Computed values

Si2CGe in Cm, neutral Si vacancy (site 8 of 8), 48-atom cell | r2SCAN | average outward movement of the atoms coordinating the defect site 0.112 Å | maximum atomic displacement in the host lattice 1.977 Å